Simulation summary

formula  space group  system  method  remark  result
corundum (Al2O3)  -  complex of a C-on-O substitution and an interstitial H atom, charge 0, spin 1/2, about C1 symmetry, nucleus: Al with 5 O at 1.83 to 2.04 Å and 1 C at 2.08 Å, 2.08 Å from the atom with the most spin  PBEsol on HSE06 geometries  the isotropic part lacks core polarization  isotropic hyperfine parameter a for ²⁷Al 72.7 MHz; axial hyperfine coupling constant b of ²⁷Al with A∥ = a + 2b 9.60 MHz
Nb at the (10-12)[1-210] symmetric tilt grain boundary in hcp Ru  -  one solute atom per 0.69 nm²  RPBE  the same calculation in r2SCAN missed its lab check  lowest segregation energy, referenced to a substitutional site in bulk Ru (negative values favour segregation) -0.53 eV
bare TiN(100)  -  etch step *NH + HCl(g) → Cl (on 1 Ti) + *NH-H (HCl splitting its H-Cl bond; once the site has reacted with 1 HCl), 1.16 nm² cell  rev-vdW-DF2//r2SCAN+rVV10  not checked against measurements; a barrierless path may exist  forward activation barrier starting from the adsorbed reactant 0.50 eV; transition-state energy relative to the separated reactants -0.04 eV; reverse reaction barrier 0.41 eV
Ruddlesden-Popper-type Sr2TiO4  -  (001) epi layer, fully strained to SrRuO3, sp. gr. I4/mmm  DFT (LDA)  not checked against measurements  energy of the strained cell relative to the stress-free cell 10.5 meV per formula unit; ⟨σ_∥⟩ (tension positive) 2.3 GPa; externally imposed biaxial lattice strain (tension taken as positive) 0.78 %
amorphous InGaZnO_x (In/Ga/Zn molar ratio 2/3/1)  -  O atom (bonded to 2 In and 1 Zn at 1.85 to 2.14 Å), defect-free quenched configuration #1  LAK on r2SCAN geometries  such values missed their lab check; a learned potential made the glass  C_Q(¹⁷O) 2.82 MHz
β-Si3N4(0001) surface with 6.0 NH2 and 6.0 NH groups per nm²  -  etch step (*N)SiF3 + H2O(g) + H2O(g) → *NH + H2O(g) + SiF3(OH)(g) (H2O breaking the last Si-N back bond, with a second H2O as the proton's relay; once the site has reacted with 2 HF; the site also has a dative bond), lateral cell area of 1.50 nm²  ωB97M-V//r2SCAN+rVV10  not checked against measurements; other bonds change too; the by-product is still bonded; the reference surface relaxed to a lower form  reaction energy before product desorption, relative to the separated reactants -1.53 eV; energy required to desorb both product molecules into the gas phase 1.37 eV
one Pt atom on free-standing monolayer 1T-TiS2 with two S vacancies, one in each face and as close as they can be  -  -  rev-vdW-DF2 on r2SCAN+rVV10 geometries  the same calculation in r2SCAN+rVV10 missed its lab check; the empty opening is metastable  maximum binding energy over all sites, relative to the free atom (positive = bound) 5.64 eV; ΔE_TS for atom permeation, referenced to the gas-phase atom -4.82 eV; most favorable site energy, adatom on the perfect sheet as reference -0.98 eV; energy relative to an adatom on the pristine sheet at the transition state for passing through -0.16 eV
quartz (SiO2)  P3_221  interstitial Au atom, total magnetic moment 1 μB for q = +2 and 0 μB for q = +1  DFT-HSE06  -  (2+/+) charge transition level above the VBM 0.68 eV; (2+/+) charge transition level below the CBM 7.14 eV
glassy Ga2O3  -  O atom (bonded to 3 Ga; 2.50 Å from the defect) at an O vacancy (charge +2; the missing O was bonded to 3 Ga; nearest metals Ga at 1.8 Å, Ga at 2.2 Å, Ga at 2.4 Å, Ga at 2.4 Å and Ga at 3.2 Å)  DFT-r2SCAN  not checked against measurements; a learned potential made the glass; includes a lasting rearrangement of the glass; without the cell's charged background, about 0.2 eV higher per unit of positive charge; with the core hole its sign may differ  initial-state ΔBE(O 1s) vs. the O mean in the defect-free film -0.22 eV; O 1s binding energy shift without final-state effects, relative to the same atom in the absence of the defect 0.26 eV
initially bare Si(100), with buckled dimers (p(2×2)), after adsorbing 3.4 F per nm²  -  reaction 1/2 F2(g) → F(surface), 1.18 nm² cell  RPBE//r2SCAN+rVV10  r2SCAN+rVV10 missed its lab check on metals  mean reaction energy between zero coverage and this coverage -4.38 eV; average ΔE of reaction over the coverage range from 1.7 per nm² to the present coverage -4.39 eV
a-InGaZnO4 at a low density of 4.75 g/cm³  -  In atom (bonded to 5 O; 3.14 Å from the defect) at an O vacancy holding one H (charge -1; as H on metal; the missing O was bonded to 1 In, 1 Ga and 1 Zn; nearest metals In at 1.7 Å, Zn at 1.8 Å, Ga at 2.3 Å, In at 3.7 Å and In at 4.2 Å)  HSE06 on r2SCAN geometries  such values missed their lab check, which had only other elements; a learned potential made the glass; metals trap two of the electrons, and in HSE06 such forms are almost never as stable as charge +1  QCC C_Q for In-115 149 MHz
gas-phase dissociative ionization e⁻ + HfPh(OMe)3 → Hf(OMe)3⁺ + Ph + 2 e⁻  -  -  r2SCAN-D4//ωB97X-D3(BJ)  not checked against measurements  thermodynamic threshold (T = 0 K) 9.56 eV
SiFI3 on Si-terminated CoSi2(111)  -  -  rev-vdW-DF2  -  F–Si bond distance in the adsorbate 1.60 Å; Si–I bond distance in the adsorbate 2.45 Å
gas-phase dissociation SeH(NHMe) → SeH + NHMe  -  -  r2SCAN-D4//ωB97X-D3(BJ)  not checked against measurements  energy required to break the bond at T = 0 K 2.01 eV
wurtzite GaN doped with 33.3% Sc on the cation sites  -  (0001) film, -3% biaxial strain, Ga32Sc16N48 SQS cell, homogeneous polarization switching via the h-BN-like structure  r2SCAN+rVV10  this method missed its lab check; real films switch at far lower fields  E_c (intrinsic, max. path slope, forward) 40.0 MV/cm; intrinsic switching field from the maximum slope of the energy path, backward 42.3 MV/cm
ZrSi  Cmcm  random distribution of Zr on the Si sublattice, 12% of Si sites, equivalent to 6.2 per 100 total lattice sites, no thermal vibrations, isotropic average  PBEsol + Kubo-Greenwood  not checked against measurements  residual resistivity ρ_0 167 μΩ-cm; specific residual resistivity of the defects ρ_0/c 27 μΩ cm per % of sites